{"compound": "dissociation of adsorbed MoOCl4 into adsorbed MoCl4 and O on Al-precovered Mo(110) (14.3 Al atoms per nm²)", "system": "1.12 nm² cell", "method": "rev-vdW-DF2", "remark": "the saddle has no imaginary mode on a rigid slab", "transition-state Mo–O bond length for the bond being broken [Å]": 2.50, "total net Bader charge of the adsorbed species in the TS geometry [e]": -4.09, "ΔZPE‡ (forward) [eV]": -0.02}